When AuCu4Mg3Zn in Fmm2 is calculated with r2SCAN, the heat of formation is -0.1 eV atom⁻¹.

We ran HSE06 on YNb₂O₆ in No. 12 (remark: doubtful: it includes the strain energy of another functional's geometry) and found that its heat of formation is -3.0 eV atom⁻¹.

We ran LDA on RhGaO4 in I41md (remark: doubtful: it includes the strain energy of another functional's geometry) and found that its heat of formation is -1.4 eV atom⁻¹.

We ran HSE06 on CdZn₃S₂Te₂ in No. 156 and found that its heat of formation is -0.7 eV atom⁻¹.